rev-vdW-DF2 predicts that CH3CHCHC adsorbed on the Ni (111) facet has a shortest interfacial C–Ni bond, adsorbate C to surface Ni of 1.84 Å, a d_max(C-C) within the adsorbate of 1.51 Å and a longest carbon-hydrogen bond length in the adsorbate of 1.11 Å.